At the r2SCAN level, the Σ7 (0001) twist grain boundary in hcp Zr (remark: may include another fault beside the boundary) shows a min. Zr-Zr interatomic distance, d_min of 2.85 Å.